First-principles data

I4/mcm CuAl2 (110)/P6_3/mmc Os (0001) interface; r²SCAN+rVV10; work of separation: 4.71 J/m2; shortest distance across the interface: 2.56 Å; work function of the film minus that of the substrate: -0.98 eV